Calculated properties

Crystal, Case, Functional, Shortest bond from adsorbate Ru to surface Ru [Å], Shortest bond from adsorbate N to surface Ru [Å], Shortest bond from adsorbate C to surface Ru [Å], Longest Ru-N bond length within the adsorbate [Å], Longest C-N bond length within the adsorbate [Å], C-C bond length within the adsorbate [Å]
Ru(Me-amd)(CO)2 adsorbed on Ru(0001), "Me-amd: N,N'-dimethylacetamidinate", rev-vdW-DF2, 2.52, 2.08, 2.04, 2.12, 1.48, 1.51